Calculated properties

| Compound | Symmetry | Case | Functional | Remark | Result |
|---|---|---|---|---|---|
| aqueous cleavage of the Si-O bond of Si(CH3)2-O in the ring Si(CH3)2O(SiH2O)3 (a cluster model of a low-k organosilicate) by acid hydrolysis with H3O⁺ | - | 3 additional explicit water molecules, 1 M etchant, associative mechanism | PBE0-D3(BJ)/SMD//B3LYP-D4 | this method missed its lab check; the change with temperature is unreliable; probably too high, as the hydronium must stay beside the bond | log10 of the Eyring rate per bond in s⁻¹ (80 °C, 1 mol/L of etchant) -4.0; log10 of the Eyring rate per bond in s⁻¹ (160 °C, 1 mol/L of etchant) -2.6 |
| H interstitial near the o-Hf0.5Zr0.5O2(100)/a-Al2O3 interface | - | 1.4 Å into the orthorhombic Hf0.5Zr0.5O2 from interface 1, bonded to 1 O + 1 Zr at charge +1, bonded to 2 Hf + 1 Zr at charge -2 | HSE06 | one site in one model; the H stays a proton, with its electrons on the stack's own atoms; this method missed its lab check | effective correlation energy U (charge 0) -2.64 eV; effective correlation energy U (charge -1) 3.18 eV |
| CH3OH* → CH2OH* + H* on Ru(0001) precovered with 9.8 CO/nm² | - | cell cross-section 1.02 nm^2 | r²SCAN+rVV10//rev-vdW-DF2 | the same calculation in rev-vdW-DF2 missed its lab check on clean surfaces' barriers; any barrier to entering the layer is left out | energy of the transition state relative to the gas-phase reactant -0.07 eV |
| amorphous ternary oxide containing gallium and zinc in a mole ratio of 5 to 1 | - | Zn atom (bonded to 4 O; 3.19 Å from the defect) at interstitial H (charge -1; as a hydroxyl; nearest metals Ga at 2.5 Å, Ga at 2.8 Å, Ga at 2.8 Å, Ga at 2.8 Å and Zn at 3.2 Å) | HSE06 on r²SCAN geometries | such values missed their lab check; a learned potential made the glass; metals trap two of the electrons | quadrupole coupling C_Q of ⁶⁷Zn 14.4 MHz |
| intermediate of the gas-phase reaction Hf(CH3O)(MeCp)2(CH3) + SiH(NH2)3 → HfH(MeCp)2(CH3) + Si(NH2)3(OCH3) | - | singlet, with both the old and the new bonds; second reactant: a molecular model of a hydride on nitride; surface modeled: silicon nitride | PW6B95-D3(BJ)//ωB97X-D3(BJ) | not checked against measurements | enthalpy at 298 K relative to the separated reactants -1.8 kJ/mol |
| BN | F-43m | Mg on B's site next to Mg on B's site, in its lowest form at each charge | HSE06 | not checked against measurements | lowest principal value of the elastic dipole (positive if it expands the crystal) (charge -1, Fermi level at the valence band top) 36.9 eV; middle principal value of the elastic dipole (positive if it expands the crystal) (charge -1, Fermi level at the valence band top) 57.0 eV; highest principal value of the elastic dipole (positive if it expands the crystal) (charge -1, Fermi level at the valence band top) 58.5 eV |
| IrF6 adsorbed on Si-terminated IrSi(011) (axes b < a < c) precovered with 5.1 F per nm² | - | 1.57 nm² cell | RPBE//rev-vdW-DF2 | the same calculation in rev-vdW-DF2 missed its lab check on clean surfaces; an adsorbed state may be short-lived | adsorption energy (negative if bound) -0.12 eV |
| a free-standing (011) film of 8 cation layers cut from polar orthorhombic (Pca21) ZrO2 | - | polar axis c, bare | r²SCAN+rVV10 | not checked against measurements; it may have no barrier to the lower form; only metastable | mean bond length of O bound to 2 cations (at the polarization's negative face) 2.01 Å; mean Bader charge of O bound to 2 cations (at the polarization's negative face) -1.25 e; mean bond length of O bound to 3 cations (at the polarization's negative face) 2.12 Å; mean Bader charge of O bound to 3 cations (at the polarization's negative face) -1.31 e |
| decomposition of surface-bound CHCHCCHO to surface-bound CHCHCCO and hydrogen adatom on Rh(100) | - | - | rev-vdW-DF2 | - | C-H distance in the transition state (breaking bond) 1.42 Å; magnitude of the transition state's imaginary frequency (rigid slab) 183 cm-1; net Bader charge on the adsorbate in the transition state -0.56 e; zero-point correction to the forward barrier -0.17 eV |
| glassy GeS2 | - | one Xe atom, diffusion bottleneck in a single cell, its center 2.39 Å from the closest atom of the guest-free glass, closest contact d(Xe–S) = 3.21 Å | transition-state theory on r²SCAN+rVV10 | not checked against measurements; a learned potential made the glass; the top is approximate, as no saddle converged; uncertain by an order of magnitude or more; a real film may be far more permeable | log10 of the permeability in mol/(m s Pa) (that cell's, dilute gas, 25 °C) -29.9; log10 of the permeability in mol/(m s Pa) (that cell's, dilute gas, 200 °C) -24.1; log10 of the permeability in mol/(m s Pa) (that cell's, dilute gas, 400 °C) -21.2 |
| 6-cation-layer brookite TiO2(111) slab in vacuum | - | indexed with a = 9.2 Å, b = 5.4 Å, c = 5.1 Å, no adsorbates | r²SCAN+rVV10 | not checked against measurements; the k-mesh can miss a band edge | electron affinity (from the bulk band edge, mean of both faces) 4.88 eV |
| intermediate in the aqueous cleavage of the Si-O bond of Si(OSiH3)2(O⁻)-OSiH3 (a cluster model of SiO2 in an alkali) by HF | - | 3 further explicit waters, etchant at 1 mol/L, associative path; at this point: adduct | ωB97M-V/SMD//B3LYP-D4 | - | Si-O Wiberg bond order (bond to the leaving group) 0.52; intrinsic atomic orbital charge on the central Si 1.90 e; intrinsic atomic orbital charge on the leaving O -1.01 e; Si-F Wiberg bond order (new bond) 0.47 |
| HfN | Fm-3m | V migration by the vacancy mechanism, on Hf's site, paired with a vacancy of Hf | RPBE on r²SCAN geometries | not checked against measurements | solute-vacancy binding energy (positive if they attract) 0.11 eV |
| wurtzite AlN with Zn on 8.33% of the cation sites and Hf on 8.33% of the cation sites | - | (0001) film at -3% biaxial strain, one quasi-random Al40Zn4Hf4N48 cell, lowest unconstrained path found for polarization reversal in 48 formula units | PBEsol | not checked against measurements | switching barrier 95.3 meV per formula unit |
| GaAs | F-43m | Bi on As's site at the Ga core of the perfect 60° dislocation, Burgers vector 1/2⟨110⟩, line along ⟨110⟩, glide plane (111), core structure: glide set, with a 5/7 ring and a single period, one defect per 16.0 Å of line | HSE06 on r²SCAN geometries | the same calculation in r2SCAN missed its lab check in Si | binding energy to the dislocation (positive if they attract, Fermi level 0.17 eV above the valence band) 0.80 eV; binding energy to the dislocation (positive if they attract, Fermi level 1.08 eV above the valence band) 0.80 eV |
| Mo3Si | Pm-3n, no. 223 | Mn diffusion by exchange with a vacancy, on the Mo sublattice, in a pair with one Mo vacancy | RPBE on r²SCAN geometries | not checked against measurements; an upper bound; activation energies built on it missed their lab check | migration barrier (in all three dimensions) 2.21 eV; top of the highest hop in which the guest moves (above the lowest guest-vacancy pair) 1.78 eV |
| zircon-type ZrSiO4 | - | N on the O site | HSE06 | a further charge may be stable; not checked against measurements | lowest stable charge -1 e |
| FE Hf0.5Zr0.5O2(001) (Pca2_1) between (001)-oriented copper plates with no voltage across them | - | tFE = 8 cation layers, ordered alloy, Cu (FCC) strained to match the FE, single domain, abrupt metal/FE interfaces, P = 0 for cubic fluorite | r²SCAN+rVV10 | not checked against measurements | out-of-plane electric field in the film (negative if it opposes the polarization) 2.0 MV/cm |
| Ti2AlC | P63/mmc, no. 194 | fluorine trapped by the titanium vacancy, 3-fold Ti-coordinated F, one Al transferred from the Al to the Ti sublattice, relative to the defect-free host, F supplied by HF with H2 as by-product, Ti at its elemental chemical potential | PBEsol on rescaled r²SCAN geometries | not checked against measurements | solution energy (without zero-point energy) 2.53 eV; solution energy (with zero-point energy from r2SCAN) 2.47 eV |
| 2H-AlN | - | complex of Zn on the Al site and an Al-site vacancy, charge -1, spin 3/2, about Cs symmetry, nucleus: Al with 4 N at 1.87 to 1.89 Å, 3.75 Å from the atom with the most spin, mean of 2 alike | PBEsol on HSE06 geometries | the isotropic part lacks core polarization | isotropic ²⁷Al hyperfine coupling a -7.13 MHz; axial ²⁷Al hyperfine coupling b (A∥ = a + 2b) 0.33 MHz |
| non-crystalline Ga2O3 | - | Ga atom (bonded to 4 O; 3.29 Å from the defect) at an O vacancy (charge 0; the missing O was bonded to 3 Ga; nearest metals Ga at 1.4 Å, Ga at 1.7 Å, Ga at 2.3 Å, Ga at 3.3 Å and Ga at 3.4 Å) | r2SCAN | such values missed their lab check; a learned potential made the glass; includes a lasting rearrangement of the glass | quadrupole coupling C_Q of ⁷¹Ga -15.8 MHz; field-gradient asymmetry η 0.35 |
| Al | Fm-3m, no. 225 | complex of substitutional Ti_Al with off-centre F_Al, cell with 108 lattice sites, actual separation 4.34 Å, nominal site separation 4.88 Å, 1 bridging host atom, F 3-fold coordinated to Al | PBEsol on rescaled r²SCAN geometries | the same calculation in r2SCAN missed its lab check on indium's pairs in Cu and Ag; may include binding to the vacancy beside F; the interaction reaches far, so further shells and periodic images may matter; may not be converged with the k-mesh | binding energy (positive if they attract) 0.046 eV |
| (110) surface of MgF2 | - | ligand transfer F* + B(CH3)3 → CH3* + BF(CH3)2, which hands CH3 to a top Mg atom (originally bonded to 5 F), 1.58 nm^2 surface supercell | r²SCAN+rVV10 | the product has a lower form | length of the new C-Mg bond in the product 2.38 Å |
| polar o-phase (Pca21) HfO2 (010) film with 6 layers of metal ions and vacuum on both sides | - | polar axis c, 2×1 cell, bare, 2 La for Hf and 1 O vacancy per 53 Å² cell, dopants in the middle layers | PBEsol on r²SCAN+rVV10 geometries | not checked against measurements; includes the doped film's leaving its phase; its sign can depend on which middle layer the dopants took | change on doping in the vacuum-level step (face with the higher vacuum level before doping minus face with the lower vacuum level before doping) -1.57 eV |
| monolayer boron phosphide on a polar monolayer of α-In2Se3-type Ga2Se3 | - | 2×2 on √3×√3 cells, rotated by 30°, the polar layer strained to fit, the polar layer's dipole towards boron phosphide, which lies on its fourfold side | rev-vdW-DF2 | not checked against measurements | valence band maximum relative to the vacuum above -4.708 eV; conduction band minimum relative to the vacuum above -4.418 eV |
| AlH(iPr-amd) adsorbed on Al/Cu-terminated η2-CuAl(001) (axes b < c < a) | - | iPr-amd: N,N'-diisopropylacetamidinate | rev-vdW-DF2 | - | net Bader charge on the adsorbate -1.06 e; work function change on adsorption (one adsorbate per 1.48 nm²) -0.52 eV; highest harmonic wavenumber of the adsorbate 3029 cm-1 |
| gaseous HfCp2(NH2)2 | - | name: diamidobis(cyclopentadienyl)hafnium | binary-encounter-Bethe (BEB) theory on G0W0 levels//ωB97X-D3(BJ) | not checked against measurements | total electron-impact ionization cross section at 50 eV 34.2 Å²; total electron-impact ionization cross section at 70 eV 35.7 Å²; total electron-impact ionization cross section at 100 eV 34.4 Å²; total electron-impact ionization cross section at 200 eV 27.0 Å²; total electron-impact ionization cross section at 500 eV 15.7 Å²; total electron-impact ionization cross section at 1000 eV 9.51 Å² |
| an extra Hf atom in amorphous Ru46W28N26 | - | relaxed from the largest voids, mean over sites | RPBE on r²SCAN geometries | not checked against measurements; a learned potential made the glass | solution energy (against bulk Hf) -1.59 eV |
| amorphous Ga-Zn oxide (Ga:Zn = 1:5) | - | Zn atom (neighbours O at 1.94, 1.94, 2.06, 2.14 and 2.35 Å; nearest metal Zn at 2.95 Å; 2.51 Å from the defect) at interstitial H (charge +1; as a hydroxyl; nearest metals Zn at 2.4 Å, Zn at 2.4 Å, Zn at 2.5 Å, Zn at 2.6 Å and Zn at 2.8 Å) | r2SCAN | such values missed their lab check; a learned potential made the glass; includes a lasting rearrangement of the glass | quadrupole coupling C_Q of ⁶⁷Zn -25.1 MHz; field-gradient asymmetry η 0.20 |
| elementary step Si3H8(ads) → SiH3SiHSiH3(ads) + H(ads) on PF3-precovered (2.9 nm⁻²) δ-Ni2Si(100) with Ni termination, indexed in the b < a < c setting | - | cell cross-section 1.05 nm^2 | r²SCAN+rVV10//rev-vdW-DF2 | the same calculation in rev-vdW-DF2 missed its lab check on clean surfaces' barriers; the layer rearranges into a higher form than its reference, and a lower one may exist; an adsorbate has partly split | reverse activation barrier from the separately adsorbed products 0.61 eV |
| NiSi(010) (clean surface, Pnma indexing, b = shortest axis) | - | Ti atom (bonded to 4 I, and to 3 Si and 4 Ni of the surface) of intact adsorbed TiI4, adsorbed at a surface density of 0.89 × 10¹⁴ per cm² | r²SCAN on r²SCAN+rVV10 geometries | the thin slab distorts; the surface is metastable, as it has a lower form; partly dissociated, with a bond stretched by over 18%; at best metastable, as a reacted form is lower | Bader charge of Ti (ground state) 1.42 e; Bader charge of Ti (with the core hole, counting its charge) 1.03 e; adsorbate's gain of Bader electrons with the core hole (which overstates the charge transfer) 1.27 |
| reaction Ni(tmeda)Cl2* → Ni(tmeda)Cl* + Cl* on Al-terminated Ni2Al3(10-11) | - | tmeda: tetramethylethylenediamine | RPBE//rev-vdW-DF2 | may be bound too weakly, as this method favours another spin; it probably has a faster way to split; the top lies below the separated reactants or products | activation barrier from the adsorbed reactant -0.01 eV; energy of the transition state relative to the gas-phase reactant -3.10 eV |